Calculated properties

- Ruddlesden-Popper form of Sr4Ti3O10, (001) film at +2% biaxial strain, space group Aea2, the ideal Ruddlesden-Popper cell's axes a ≤ b: PBEsol (remark: the same calculation in PBEsol on the r2SCAN+rVV10 structure missed its lab check) ion-clamped dielectric constant in the a direction 5.37, optical dielectric constant along the b axis 5.37, ε∞ (E ∥ c) 5.42
- reaction ZrF(OH)⁺(g) → ZrF⁺(g) + OH(g): ωB97M-V//ωB97X-D3(BJ) (remark: not checked against measurements) fragmentation energy at 0 K 5.59 eV
- clean (111)B surface of GaAs with 2×2 reconstruction, reaction Ga(CH3)3(g) → Ga(CH3)2* + CH3* (dissociative adsorption) at two atoms of one trimer (bare As and bare As), in-plane supercell area 1.66 nm²: rev-vdW-DF2//r2SCAN+rVV10 (remark: r2SCAN+rVV10 missed its lab check on barriers) barrier height referenced to the adsorbed state 1.29 eV, relative energy of the transition state (zero = separated reactants) 0.81 eV, effective energy barrier (largest climb from any state to any later state on the path) 1.29 eV
- β-MgPd3: HSE06 (remark: not checked against measurements; this method has a lower state, which isn't used) Fermi surface area (both spin channels included) 33.0 Å⁻², vF (Fermi-surface average) 7.98 ×10⁵ m/s, Fermi-level DOS per atom 0.589 states/(eV atom)